crystal & space group & system & functional & remark & result \\
\hline
tetragonal HgPbS$_2$ & P$\bar{4}$m2, no. 115 & - & PET-OMat-S (machine-learned potential) & doubtful: the cell is unstable against strain in DFT & elastic constant C11 51.28 GPa; elastic constant C12 31.43 GPa; elastic constant C13 37.85 GPa; elastic constant C33 49.49 GPa; elastic constant C44 -13.62 GPa \\
C15 Co$_2$Sc & - & - & r2SCAN meta-GGA & doubtful & elastic constant C11 112.6 GPa; elastic constant C12 149.2 GPa; elastic constant C44 31.82 GPa \\
tetragonal CdGePbTe$_4$ & I$\bar{4}$, no. 82 & - & PET-MAD-S 1.6 (machine-learned potential) & - & elastic constant C11 22.15 GPa; elastic constant C12 6.76 GPa; elastic constant C13 13.09 GPa; elastic constant C33 12.54 GPa; elastic constant C44 3.09 GPa \\
rhombohedral AsCdPRu & R3m, no. 160 & - & PET-OMAD-S (machine-learned potential) & - & elastic constant C11 112.6 GPa; elastic constant C12 128.2 GPa; elastic constant C13 58.51 GPa; elastic constant C33 90.76 GPa; elastic constant C44 -31.06 GPa \\
rhombohedral LiNaSe$_6$Ta$_2$ & R3, no. 146 & - & GGA-PBE & doubtful: the cell is unstable against strain in DFT & elastic constant C11 66.66 GPa; elastic constant C12 36.19 GPa; elastic constant C13 25.78 GPa; elastic constant C33 60.61 GPa; elastic constant C44 -7.85 GPa \\
hexagonal Sb$_4$Sn$_3$ & P6$_3$/m, no. 176 & - & DFT-LDA & - & elastic constant C11 19.63 GPa; elastic constant C12 21.46 GPa; elastic constant C13 15.28 GPa; elastic constant C33 30.73 GPa; elastic constant C44 1.07 GPa \\
cubic titanium (Ti) & Im$\bar{3}$m, no. 229 & - & optB86b-vdW & doubtful: the cell is unstable against strain in DFT & elastic constant C11 99.75 GPa; elastic constant C12 118.5 GPa; elastic constant C44 38.29 GPa \\
tetragonal MgO$_2$Sn & P4mm, no. 99 & - & rVV10 & doubtful: the cell is unstable against strain in DFT & elastic constant C11 98.21 GPa; elastic constant C12 75.25 GPa; elastic constant C13 8.00 GPa; elastic constant C33 17.60 GPa; elastic constant C44 -4.87 GPa \\
rhombohedral Bi$_2$NaZn$_4$ & R$\bar{3}$m, no. 166 & - & MACE-MPA-0 (machine-learned potential) & - & elastic constant C11 21.55 GPa; elastic constant C12 32.78 GPa; elastic constant C13 13.08 GPa; elastic constant C33 26.57 GPa; elastic constant C44 -6.91 GPa \\
cubic CaMoO$_6$Sr$_2$ & Fm$\bar{3}$m, no. 225 & constrained to the Ba$_2$CaMoO$_6$ lattice & GGA-PBEsol & - & elastic constant C11 207.5 GPa; elastic constant C12 43.19 GPa; elastic constant C44 -57.43 GPa \\
cubic FeIrPd$_2$ & Fm$\bar{3}$m, no. 225 & - & MACE-MPA-0 (machine-learned potential) & - & elastic constant C11 120.0 GPa; elastic constant C12 220.7 GPa; elastic constant C44 98.80 GPa \\
SnZn3O4 & P3m1 & - & SevenNet-0 (machine-learned potential) & - & elastic constant C11 128.2 GPa; elastic constant C12 72.23 GPa; elastic constant C13 58.23 GPa; elastic constant C33 156.3 GPa; elastic constant C44 -27.25 GPa \\
InB4N5 & R3m & - & PET-MAD-S 1.6 (machine-learned potential) & - & elastic constant C11 638.3 GPa; elastic constant C12 128.4 GPa; elastic constant C13 112.7 GPa; elastic constant C33 502.5 GPa; elastic constant C44 -10.61 GPa \\
tetragonal LaO$_7$Ta$_2$Tl & P4/mmm, no. 123 & - & SevenNet-l3i5 (machine-learned potential) & - & elastic constant C11 237.8 GPa; elastic constant C12 14.18 GPa; elastic constant C13 49.52 GPa; elastic constant C33 106.2 GPa; elastic constant C44 -17.14 GPa \\
BaBF4I & F-43m & - & GGA-PBE & doubtful: the cell is unstable against strain in DFT & elastic constant C11 11.20 GPa; elastic constant C12 28.64 GPa; elastic constant C44 -46.26 GPa \\
cubic AgLi$_2$Sb & Fm$\bar{3}$m, no. 225 & - & PET-MAD-S 1.6 (machine-learned potential) & - & elastic constant C11 38.51 GPa; elastic constant C12 39.69 GPa; elastic constant C44 41.60 GPa \\